DFT results

[HSE06 on r2SCAN geometries] InGaZnO₄ in a low-density amorphous state at 5.53 g/cm³, O atom (bonded to 1 Ga and 2 Zn; 2.56 Å from the defect) at an O vacancy (charge +2; the missing O was bonded to 1 Ga and 2 Zn; nearest metals Zn at 2.2 Å, Ga at 2.3 Å, Zn at 2.5 Å, Zn at 3.1 Å and Ga at 3.7 Å) (remark: such values missed their lab check; a learned potential made the glass): quadrupole coupling C_Q of ¹⁷O = 4.73 MHz
[LAK on r2SCAN geometries] amorphous In-Ga-Zn oxide (In:Ga:Zn = 1:3:6), O atom (bonded to 1 In, 1 Ga and 2 Zn at 1.81 to 2.49 Å), defect-free, quenched sample 4 (remark: such values missed their lab check; a learned potential made the glass): quadrupole coupling C_Q of ¹⁷O = -2.06 MHz
[r2SCAN with semicore states] amorphous phase of In-Ga-Zn-O with 1:1:2 cation stoichiometry, O atom (bonded to 1 In, 1 Ga and 2 Zn at 1.92 to 2.20 Å), defect-free quenched configuration #2 (remark: such values missed their lab check; a learned potential made the glass): quadrupole coupling C_Q of ¹⁷O = 2.17 MHz
[r2SCAN] amorphous phase of In-Ga-Zn-O with 1:3:2 cation stoichiometry, O atom (bonded to 2 In and 1 Ga at 1.87 to 2.48 Å), defect-free quenched configuration #1 (remark: such values missed their lab check; a learned potential made the glass): quadrupole coupling C_Q of ¹⁷O = 5.04 MHz, field-gradient asymmetry η = 0.44